Calculated properties

## tetragonal Fe3Ni2 (P4/mmm, no. 123)
r2SCAN meta-GGA results
magnetisation μ_0M: 2.01 T
spin polarisation at the Fermi level: -59 %
experiment: Fe0.6Ni0.4 (alloy, L1_0, P4/mmm): saturation magnetisation 1.847 T (film, partially ordered, alternate monolayer deposition)